Computed values

With r2SCAN+rVV10, we obtain for (1,3-cyclohexadiene)(p-cymene)ruthenium adsorbed on a full inhibitor layer of (dimethylamino)trimethylsilane (bound by SiMe3(NMe2) + H* → SiC3H9* + C2H7N; 0.7 per nm²) on SiOCH, modeled as methylated amorphous SiO2 with 2.8 Si-CH3 and 1.4 OH per nm² (1.45 nm² supercell) (remark: one patch of a glass that a learned potential made; the slab may have a lower form) a nearest-neighbor distance from the molecule's H to surface Si of 2.98 Å, a precursor Ru height relative to the top of the undisturbed layer (highest heavy atom) of 0.3 Å and a total Bader charge of the adsorbed molecule of 0.01 e.